{"compound": "Tm₂TiO₅", "space_group": "Cmcm", "method": "r²SCAN", "energy of formation [eV per atom]": -3.73}
{"compound": "β-Sn", "space_group": "I4₁/amd", "method": "r2SCAN+rVV10", "energy of formation [eV per atom]": 0.07, "observed": "Sn (gray, Fd-3m): formation enthalpy = -0.5 kcal/mol (298 K)"}
{"compound": "Ba₇PdTa₁₆O₄₈", "space_group": "C2", "system": "spin-restricted", "method": "B3LYP", "energy of formation [eV per atom]": -3.20}
{"compound": "Hf₆Zr₃N", "space_group": "Cmc2₁", "method": "r2SCAN+rVV10", "volume [Å³ per atom]": 20.6}
{"compound": "ZnIn₂GeN₄", "space_group": "I-42m", "method": "HSE06+D3", "theoretical least direct gap [eV]": 1.69, "theoretical band gap with spin-orbit coupling [eV]": 1.69, "density [g/cm³]": 6.76, "energy above competing phases [meV/atom]": 50}
{"compound": "La₄AsTe₇", "space_group": "P-4m2", "method": "r2SCAN+rVV10", "elongation of the equilibrium shape": 1, "flatness of the equilibrium shape": 1.17, "mean surface energy of the equilibrium shape [J/m²]": 0.56, "formation energy of a 5 nm particle [eV per atom]": -1.452, "sphericity of the equilibrium shape": 0.88}
{"compound": "LiCdGe", "space_group": "P2₁/c", "method": "r²SCAN", "bulk modulus [GPa]": 40}
{"compound": "ordered CdSe₀.₅S₀.₅", "space_group": "P3m1", "method": "a fit to the RPA's screening (on r2SCAN's bands)", "inverse range of the screening [Å⁻¹]": 1.20}
{"compound": "MnAl₃(001) slab", "space_group": "Cmcm", "method": "r²SCAN", "remark": "on (001), C next to Al, H to Al and Mn", "barrier to splitting gaseous CH4 in r2SCAN [eV]": 1.535, "transition-state energy for splitting CH4 in r2SCAN [eV]": 1.54}
{"compound": "NaSn₂Te₃", "space_group": "Pnma", "method": "r2SCAN+rVV10", "shear modulus [GPa]": 13, "Young's modulus [GPa]": 33}
{"compound": "ZrSnF₆(100) slab", "space_group": "P2/c", "method": "r²SCAN", "surface energy [J/m²]": 0.20}
{"compound": "AcAs", "space_group": "Fm-3m", "method": "the study of doping limits (r2SCAN, against HSE06's band edges)", "n-type doping limit below the conduction-band bottom [eV]": -2.30, "p-type doping limit above the valence-band top [eV]": -0.52}
{"compound": "CaAl₂O₄", "space_group": "P2₁/m", "method": "r²SCAN", "elongation of the equilibrium shape": 1.23, "flatness of the equilibrium shape": 1.006, "share of the equilibrium shape on its main form of face [%]": 25, "mean surface energy of the equilibrium shape [J/m²]": 1.26, "formation energy of a 5 nm particle [eV per atom]": -3.215, "sphericity of the equilibrium shape": 0.87}
{"compound": "Ag4Ta7NbF48", "space_group": "P1", "method": "HSE06", "theoretical band gap [eV]": 3.23}
{"compound": "Nd2CuO4-type La₂PdO₄", "method": "r2SCAN+rVV10", "bulk modulus [GPa]": 144}
{"compound": "Li₂GeN₂", "space_group": "P2₁/c", "method": "HSE06", "theoretical least direct gap [eV]": 4.22, "theoretical band gap with spin-orbit coupling [eV]": 4.20}